| crystal | symmetry | system | functional | remark | result |
|---|---|---|---|---|---|
| ruthenium(IV) oxide | P42/mnm, tetragonal | rutile-type structure, uniaxial tension along [110], other stresses relaxed | RPBE | past the peak, where the crystal may have given way; past the first instability in r2SCAN | tensile stress (true) at 9.1% extension 18.1 GPa |
| Ru(0001) slab with H adatoms in threefold fcc sites at full monolayer coverage | - | Si atom (in a molecule with no bond to the surface; bonded to N and 3 C) of intact adsorbed trimethyl(pyrrolidino)silane, adsorbed at an areal density of 0.99/nm² | r2SCAN+rVV10 | - | bond distance R(Si–N) 1.75 Å; smallest bond length d(Si–C) 1.86 Å; largest bonded Si–C distance 1.88 Å; vertical position with respect to the top non-H surface atom prior to adsorption 4.5 Å |
| zinc-blende gallium(III) phosphide | - | pair made of a cadmium dopant on a gallium site and an oxygen dopant on a phosphorus site, charge -2, atom: O with 2 Ga at 1.87 Å and 1 Cd at 2.32 Å, part of the defect | r2SCAN | - | ground-state partial charge on oxygen from Bader analysis -1.19 e |
| NiSi2 grown by thermal ALD on Si-terminated NiSi2(111) with the pulse sequence (EtCp)2Ni → SiH3CH3 | - | doses: 10 Pa for 2 s then 100 Pa for 10 s, with 5 s purges | a mean-field microkinetic model on optB88-vdW//rev-vdW-DF2 (worse than guessing on published processes) | this model missed its lab check; growth from the precursor alone may be false; the model has no sink for the precursor's carbon, so any that stays limits growth; saturation is unsure, as dense layers rebuild the surface; no growth of NiSi2; that may be false, as this functional puts deposition too far uphill; not yet steady; deposition starts late, within 200 more cycles | net growth per cycle (GPC) of Ni at 100 °C 0.025 atoms/nm²; net growth per cycle (GPC) of Si at 100 °C 0.00 atoms/nm² |
| zinc(II) oxide | P63mc, hexagonal | B4 structure, uniaxial strain ε_zz with z ⊥ (0001), ε_xx = ε_yy = 0 | r2SCAN | - | elastic strain energy per atom under a tensile strain of 15% 163.6 meV/atom; elastic strain energy per atom under a tensile strain of 18% 204.2 meV/atom |
| Ag(111) clean surface | - | reaction WCl5 → WCl4* + Cl* (dissociative adsorption), 1.15 nm² surface cell | r2SCAN+rVV10 | this method missed its lab check on barriers | E_a from the adsorbed state 0.39 eV; transition-state energy relative to the separated reactants -1.67 eV; reverse barrier 0.16 eV; overall barrier height, largest energy difference between any state and a later, higher one 0.39 eV |
| nickel interstitial in amorphous ZrO2 | - | most stable site in each amorphous cell, cell-averaged | r2SCAN+rVV10 on r2SCAN geometries | not checked against measurements; a learned potential made the glass | transition level ε(3+/2+) measured from the VBM 0.52 eV; transition level ε(2+/+) measured from the VBM 2.61 eV; transition level ε(+/0) measured from the VBM 3.13 eV |
| short-circuited Mo(110)/Pca2_1-Hf0.5Zr0.5O2(001)/Mo(110) heterostructure | - | 8 cation planes thick, ordered alloy, bcc Mo strained to fit the film, abrupt single-domain model, polarization counted from cubic fluorite, with Pt in place of the metal of the electrode's first plane at its top interface, at the top electrode | TASK on r2SCAN+rVV10 geometries | the same calculation in r2SCAN+rVV10 missed its lab check; an electrode reconstructed; includes any change in the interface's bonding | switching-induced shift of the electron injection barrier (P away from minus toward the electrode) -1.08 eV |
| Si(100)-(2×1), with one Cl on each dimer atom | - | one impact of a neutral 50 eV Ar atom, incident at 30° from the normal, on a line that passes 1.19 Å from Cl 1.9 Å above the top and 1.03 Å from Si 1.2 Å below the top, slab at 0 K, at the moment of the greatest force on the projectile | RPBE on r2SCAN geometries | not checked against measurements; one trajectory, not a mean | potential energy relative to the slab at rest and the projectile at infinity 12.49 eV |
| amorphous In-Ga-Zn oxide (In:Ga:Zn = 1:3:6) | - | mean spectrum of 64 random O atoms, defect-free, 1 eV broadening, energy scale calibrated to ZnO's measured peak | r2SCAN with a full core hole | not checked against measurements; a learned potential made the glass | O K-edge XANES peak cross-section (only peak) 0.99 Mb |
| zero-bias junction of FE HfO2(001) (Pca2_1) with Ti-terminated TiN(111) on both sides | - | 8 cation planes thick, rock-salt TiN strained to fit the film, abrupt single-domain model, polarization counted from cubic fluorite, with 1/2 O added for each outermost cation at its top interface, polarized away from the top interface | HSE06 band edges on the r2SCAN+rVV10 line-up | this method missed its lab check | electron barrier height for polarization directed away from the interface 1.40 eV; electron barrier height for polarization directed toward the interface 1.75 eV; Schottky barrier for holes Φ_Bp (P away from the contact) 4.75 eV; p-type SBH (polarization into the interface) 4.41 eV |
| HCOOH(ad) → COOH(ad) + H(ad) on Mo(110) with toluene precoverage 1.1 nm⁻² | - | surface cell area 1.75 nm² | harmonic transition-state theory on optB88-vdW//rev-vdW-DF2 | the same calculation in rev-vdW-DF2 missed its lab check on clean surfaces' barriers; the barrier may be too high, as the path starts above the reactants' lowest state | log10 of the forward rate coefficient in s⁻¹ at 200 °C 10.1; log10 of the forward rate coefficient in s⁻¹ at 300 °C 10.7; log10 of the forward rate coefficient in s⁻¹ at 400 °C 11.2; log10(k_rev/s⁻¹) at 300 °C, per site at unit coverages 5.4 |
| c-indium(III) oxide | - | pair made of a magnesium dopant on an indium site and a titanium dopant on an indium site, charge +1, spin 1/2, on the In site with 6 O at a mean 2.18 Å and the In site with 6 O at a mean 2.19 Å, about C1 symmetry, nucleus: In with 6 O at 2.12 to 2.36 Å, 2.36 Å from the atom with the most spin | DD-PBE0 on HSE06 geometries | a lower, rearranged state exists; the isotropic part lacks core polarization | A_iso(¹¹⁵In) -28.0 MHz; axial hyperfine parameter b for indium-115 (with A∥ = a + 2b) -1.36 MHz |
| unsupported (211) nanosheet comprising 5 cationic layers of antipolar Pbca-Hf0.5Zr0.5O2 | - | 3 HF adsorbed on each side of the slab per 90 Å² cell, Hf and Zr on alternating planes, indexed to a 10.0 × 5.2 × 5.1 Å bulk cell | r2SCAN+rVV10 | not checked against measurements; sensitive to the arrangement of H | mean Bader charge of the cations in cation layer 1 from the higher-vacuum-level face 2.68 e; mean Bader charge of the cations in cation layer 2 from the higher-vacuum-level face 2.67 e; mean Bader charge of the cations in cation layer 3 from the higher-vacuum-level face 2.67 e; mean Bader charge of the cations in cation layer 4 from the higher-vacuum-level face 2.67 e; mean Bader charge of the cations in cation layer 5 from the higher-vacuum-level face 2.68 e |
| reaction SiH3CH3* → CH3* + SiH3* on Si-terminated TaSi2(10-12) precovered with 7.9 CH3 per nm² | - | surface cell area 1.53 nm² | optB88-vdW//rev-vdW-DF2 | the same calculation in rev-vdW-DF2 missed its lab check on clean surfaces' barriers; the layer has a lower arrangement that the search missed; the barrier may be too high, as the path starts above the reactants' lowest state; the surface itself rearranges; counts from the reactant's rearranged layer; the top may be too high, as its layer is in a higher form than the reactant's; further bonds break past the saddle | energy of the activated complex relative to the reactant in the gas phase 2.04 eV |
| reaction Ru(C6H6)(chd)* → Ru(cyclo[CH2CHCHCHCHCH])(C6H6)* + H* on Al-terminated RuAl(100) precovered with 22.3 Ru per nm² | - | 1.61 nm² cell, chd: 1,3-cyclohexadiene | harmonic transition-state theory on RPBE//rev-vdW-DF2 | the surface itself rearranges; an adsorbate's ring lies on the surface, and has nearly left its metal; it may split as it lands; the barrier may be far too high, as the path may not begin at the reactant's lowest pose; the saddle has no imaginary mode on a rigid slab; the program warned about an electronic state; the search may have missed a lower arrangement of the layer; DFT didn't follow the whole path; may be too fast, as any rise to the separated fragments isn't counted | log10 of the forward rate coefficient in s⁻¹ at 200 °C -2.1; log10 of the forward rate coefficient in s⁻¹ at 300 °C 0.5; log10 of the forward rate coefficient in s⁻¹ at 400 °C 2.4 |
| cobalt interstitial in amorphous MgAl2O4 | - | charge state +2, averaged over the lowest-energy site in each cell | r2SCAN | this method missed its lab check; a learned potential made the glass | first-neighbour distance of the Co atom 2.01 Å |
| alpha-Ga2O3 | R-3c | Er on Ga's site | r2SCAN with HSE06 band edges | - | single stable charge state of the dopant 0.00 e |
| tetragonal (P42/nmc) HfO2 with Tm on 6.25% of the cation sites and compensating vacancies on 1.56% of the O sites | - | stress-free, one quasi-random Hf30Tm2O63 cell | PBEsol | not checked against measurements | mean high-frequency relative permittivity 5.13 |
| nickel interstitial in amorphous Zn2SiO4 | - | q = 0, mean over supercells | r2SCAN+rVV10 on r2SCAN geometries | not checked against measurements; a learned potential made the glass; charge or spin leaves the guest in some cells | migration barrier over 10 Å from the lowest-energy site 1.96 eV |
| wurtzite AlN | P63mc | C on N's site next to Mg on Al's site, charge 0, spin 1, about Cs symmetry, nucleus: N with 4 Al at 1.88 to 1.90 Å, 2.97 Å from the atom with the most spin, mean of 2 alike | DD-PBE0 on HSE06 geometries | the ground state is unsure; the sign means little, as η is near 1 | ¹⁴N nuclear quadrupole coupling constant 0.25 MHz |
| oxidation of the Si-Si bond in the silicon cluster model Si(SiH3)2F-SiH3 by aqueous H2O2/HCl | - | 3 extra explicit H2O, preassociated etchant at 1 mol/L, concerted oxidation | r2SCAN-D4/SMD//B3LYP-D4 | this method missed its lab check | G(reactant complex) − G(separated reactants) at 25 °C 21.4 kJ/mol; activation Gibbs energy ΔG‡ with respect to separated reactants, 2 Si–O bonds forming as Si–Si and O–O bonds break, with 2 H transfers, 25 °C 70.0 kJ/mol; G(product complex) − G(separated reactants) at 25 °C -490.1 kJ/mol |
| H/Ge(111) at a coverage of one H on every top-layer Ge atom | - | etch step (*Ge)SiHF2 + HF(g) + H2O(g) → *GeH + H2O(g) + SiHF3(g) (HF breaking the last Si-Ge back bond, with H2O as the proton's relay), 1.25 nm² surface cell | transition-state theory on r2SCAN+rVV10 | this method missed its lab check on barriers; a lower path may exist; other bonds change too | log10 of the rate constant in s⁻¹ for passage from the adsorbed state through the TS at 25 °C -2.9; log10 of the rate constant in s⁻¹ for passage from the adsorbed state through the TS at 250 °C 3.1; log10 of the rate constant in s⁻¹ for passage from the adsorbed state through the TS at 600 °C 6.3 |
| GaF3(01-12) at its fivefold site | - | reaction Ga* + pyridine(g) → Ga(py)* (py = pyridine) at a top Ga atom (originally bonded to 5 F), 2.01 nm² surface cell | HSE06-D3(BJ)//r2SCAN+rVV10 | not checked against measurements | ligand-uptake reaction energy -2.13 eV |
| BN | F-43m | C on B's site next to Mg on B's site, charge +1, spin 1/2, about Cs symmetry, nucleus: N with 4 B at 1.55 to 1.57 Å, 2.33 Å from the atom with the most spin | DD-PBE0 on HSE06 geometries | - | isotropic ¹⁴N hfcc 5.02 MHz; nitrogen-14 anisotropic hyperfine parameter (A∥ − a)/2 4.47 MHz; ¹⁴N nuclear quadrupole coupling constant 0.58 MHz; ∫(ρ↑ − ρ↓) dV over the atom's Voronoi cell 0.069 electrons |
| a-InGaZnO (In:Ga:Zn = 10:1:1) | - | O atom (bonded to 4 In at 2.15 to 2.26 Å), non-defective cell, melt-quench realization 5 | LAK on r2SCAN geometries | such values missed their lab check; a learned potential made the glass | C_Q(¹⁷O) -1.33 MHz |
| diffusion of subsurface O toward the Si-terminated tetragonal MoSi2(112) surface | - | adsorbed oxygen at 9.7 atoms per nm² (8 per cell), only the most loosely bound atom below the surface, moving from its most favorable site between 2.15 and 4.3 Å deep to the most favorable one at most 2.15 Å deep | r2SCAN+rVV10 on rescaled rev-vdW-DF2 geometries | not checked against measurements; the layer reconstructs the surface, and other reconstructions may be lower; a lower minimum on the inner side makes the barrier from there higher; not the effective barrier, as the route passes a lower minimum that would trap the atom | transition-state energy relative to the initial state, excluding zero-point energy 0.45 eV |
| bare monoclinic HfO2(001) | - | C atom (in C3H9Si; bonded to 3 H and Si; C-Si 1.86 Å; one of 2 alike) of reacted SiHMe3 (split into C3H9Si (on Hf and O) and H (on Hf)), coverage 0.95 per nm² | PBEsol ΔSCF on r2SCAN+rVV10 geometries | its lab check passed, but had no case like this; the surface is metastable, as it has a lower form; other products may be lower | C 1s BE (vs. E_vac of the adsorbate-free surface, one-point calibration to experiment) 289.66 eV |
| a bilayer of SnSSe (Se-Sn-S from the bottom) on GaSe in AbbA AbC stacking | - | sites lettered from the bottom, anions in capitals, strained to a common lattice | HSE06-D3(BJ) on r2SCAN+rVV10 geometries | not checked against measurements | potential step (top vacuum minus bottom vacuum) -345.3 mV |
| amorphous indium gallium oxide with an atomic In:Ga ratio of 1:2 | - | O atom (bonded to 1 In and 3 Ga; to 1 In and 2 Ga without the defect; 3.26 Å from the defect) at interstitial H (charge +1; as a hydroxyl; nearest metals Ga at 2.3 Å, Ga at 2.7 Å, In at 2.7 Å, Ga at 2.8 Å and Ga at 2.9 Å) | HSE06 on r2SCAN geometries | such values missed their lab check; a learned potential made the glass; includes a lasting rearrangement of the glass | C_Q(¹⁷O) 4.21 MHz |
| Si-O hydrolysis step in acidic wet etching of SiO2 (modeled by the Si(OSiH3)(OH)2-OSiH3 cluster) with aqueous H3O⁺ | - | without additional explicit water molecules, etchant 1 mol L⁻¹, associative route | r2SCAN-D4/SMD//B3LYP-D4 | this method missed its lab check; with so few waters the barrier may be far off | largest free energy barrier at 25 °C measured from the reactants or any preceding minimum 84.0 kJ/mol; base-10 logarithm of the per-bond Eyring rate in s⁻¹ at 25 °C and an etchant concentration of 1 mol L⁻¹ -1.9 |
| RuOF4 + SiHCl3 → RuO(SiCl3)F3 + HF (silylation, gas phase) | - | - | transition-state theory with Eckart tunneling on r2SCAN-D4//ωB97X-D3(BJ) | not checked against measurements | log10 k_HPL at 100 °C (k in cm³/molecule/s) -30.6; log10 k_HPL at 200 °C (k in cm³/molecule/s) -27.3; log10 k_HPL at 300 °C (k in cm³/molecule/s) -25.1; log10 k_HPL at 400 °C (k in cm³/molecule/s) -23.5 |